First-principles data

[r²SCAN+rVV10] Cd1 I2 O2 Sr2 (C2/m, monoclinic): average Sr-site bond length (3 nearest neighbors) = 2.424 Å
[HSE06] Cl2 Hg1 O2 Pb1 Sr1 (Cm, monoclinic): average Sr-site bond length (3 nearest neighbors) = 2.518 Å